Calculated properties

At the r2SCAN level, Sc4Ni2Cu3 in P-3m1 (remark: metallic, and in good metals electrons carry most of the heat) shows a ratio of bulk to shear moduli (K/G) of 3.39, a longitudinal sound velocity vL of 4.93 km s⁻¹, a vt of 2.27 km s⁻¹, a mean sound velocity vm of 2.55 km s⁻¹, a T_Debye of 303 K and a κph,min of 0.84 W m-1 K-1.
According to r2SCAN+rVV10, monoclinic K5SnSb3 in No. 14 has an electron effective mass me* along the b direction of 0.74 m_e, a me* (⊥ ab) of 1.6 m_e and an electron effective mass along [100] of 14 m_e.
At the r2SCAN level, monoclinic Y4AgSeS2 in No. 10 shows a resistivity × MFP, worst axis of 23.2 ×10⁻¹⁶ Ω m².
According to r2SCAN, Mg5Bi in Pmmn has a second-order elastic constant C44 of 12.2 GPa, a second-order elastic constant C55 of 20.6 GPa and a second-order elastic constant C66 of 21.6 GPa.
According to r2SCAN shifted to the HSE06 gap, Ca2AgP in P21/m has a refractive index at 589 nm nearly normal to the bc plane of 2.74, a n(589 nm) at 3° from c of 2.79 and a refractive index along the b axis at 589 nm of 4.49.
At the HSE06 level, monoclinic Ba2PuO2(PO4)2 in No. 12 shows a calculated bandgap of 3.1 eV.
At the r2SCAN level, orthorhombic Ta3Ni2Pt3 in No. 71 shows a second-order elastic constant C11 of 348 GPa, a second-order elastic constant C12 of 206 GPa, a second-order elastic constant C13 of 225 GPa, a second-order elastic constant C22 of 396 GPa, a second-order elastic constant C23 of 218 GPa and a second-order elastic constant C33 of 291 GPa.
At the r2SCAN+rVV10 level, trigonal AgAsSe2 in No. 156 shows a mean net atomic charge of Ag from Bader analysis of 0.35 e, a mean net atomic charge of As from Bader analysis of 0.51 e and a mean net atomic charge of Se from Bader analysis of -0.43 e.
At the r2SCAN level, monoclinic BiAl(BO3)2 in No. 5 shows a calculated smallest same-k valence-to-conduction gap with SOC of 4.45 eV.
According to r2SCAN+rVV10, rhombohedral CaSnI in No. 166 has an energy above the convex hull of 41 meV/atom, a cohesive energy Ec of 3.54 eV atom⁻¹, a mass per unit volume of 4.51 g/cm³ and an E_form (SOC) of -1.158 eV atom⁻¹.
At the r2SCAN level, monoclinic CoSn in No. 12 shows a ⟨V_Bader⟩(Co) of 13.3 Å3 and a ⟨V_Bader⟩(Sn) of 19.7 Å3.
According to r2SCAN+rVV10, triclinic C10H9BrN2O3 in No. 2 has a mean net atomic charge of C from Bader analysis of 0.34 e, a mean net atomic charge of H from Bader analysis of 0.20 e, a mean net atomic charge of O from Bader analysis of -1.22 e, a mean net atomic charge of N from Bader analysis of -0.69 e and a mean net atomic charge of Br from Bader analysis of -0.06 e.
At the r2SCAN+rVV10 level, triclinic KIBr6 in No. 1 shows an atomic volume of 35 Å3/atom.
At the r2SCAN level, ScRh2IrB in P4/mmm shows a plasma frequency of 3.71 eV, a root-mean-square Fermi velocity of 3.49 ×10⁵ m/s, a ρ0 × λ of 13.0 ×10⁻¹⁶ Ω m², an ωp,min of 3.62 eV, an ωp,max of 3.89 eV and a resistivity × MFP along the best axis of 12.1 ×10⁻¹⁶ Ω m².
According to r2SCAN, orthorhombic Ca3MnP3 in No. 44 has a ΔHf of -1.1 eV atom⁻¹.
At the r2SCAN level, tetragonal Pd2Pt6Zn in No. 136 shows a 4d orbital population per Pd atom (occupied states) of 9.3, a DOS-weighted average of E − EF over occupied Pd 4d states of -2.91 eV, a 5d orbital population per Pt atom (occupied states) of 9.0, a DOS-weighted average of E − EF over occupied Pt 5d states of -3.22 eV, a 3d orbital population per Zn atom (occupied states) of 10 and a DOS-weighted average of E − EF over occupied Zn 3d states of -7.06 eV.
According to r2SCAN, rhombohedral Ti3Co4Ga in No. 166 has an interband imaginary permittivity ε″ at 0.5 eV of 45, an interband imaginary permittivity ε″ at 0.75 eV of 23, an interband imaginary permittivity ε″ at 1 eV of 13, an interband imaginary permittivity ε″ at 1.25 eV of 12, an interband imaginary permittivity ε″ at 1.5 eV of 12 and an interband imaginary permittivity ε″ at 2 eV of 29.
According to r2SCAN+rVV10, hexagonal EuCuBi in No. 194 has a europium 5d density of states at the Fermi energy per eV per europium atom of 0.20, a europium 4f density of states at the Fermi energy per eV per europium atom of 0.17, a copper 3d density of states at the Fermi energy per eV per copper atom of 0.021, a bismuth 6s density of states at the Fermi energy per eV per bismuth atom of 0.004 and a bismuth 6p density of states at the Fermi energy per eV per bismuth atom of 0.061.
At the r2SCAN+rVV10 level, orthorhombic Ba3Te2S in No. 71 shows an atomic volume of 40 Å3/atom.
At the r2SCAN shifted to the HSE06 gap level, monoclinic RbNaV2O6 in No. 15 shows an optical absorption edge at 1 μm⁻¹ (direct transitions only) of 4.87 eV, a calculated blueshift of the absorption onset from the bandgap of 0.01 eV, an optical absorption edge at 10 μm⁻¹ (direct transitions only) of 4.96 eV, an absorption coefficient at 589 nm from direct transitions of 0.00 per μm and an ideal solar conversion efficiency of a 0.5 micron thick PV cell without phonon-assisted absorption of 0.0 %.
According to r2SCAN, cubic Ce6PuCoSn2 in No. 225 has a magnitude of the Ce spin magnetic moment with spin-orbit coupling of 0.29 Bohr magnetons and a magnitude of the Co spin magnetic moment with spin-orbit coupling of 0.37 Bohr magnetons.
At the HSE06 level, tetragonal Ca2CuF6 in No. 136 shows a calculated bandgap of 4.5 eV.
At the r2SCAN level, tetragonal Ni2AuIn in No. 123 shows a second-order elastic constant C11 of 244 GPa, a second-order elastic constant C12 of 114 GPa, a second-order elastic constant C13 of 140 GPa, a second-order elastic constant C33 of 202 GPa, a second-order elastic constant C44 of 94.4 GPa and a second-order elastic constant C66 of 63.6 GPa.
According to r2SCAN, tetragonal Ti2MnFePt2Al2 in No. 115 has a shear modulus G of 103 GPa, a Young modulus of 263 GPa, a Poisson's ratio (μ) of 0.28, a mass per unit volume of 9.85 g/cm³, a bulk modulus B of 197 GPa and a universal elastic anisotropy (AU) of 0.14.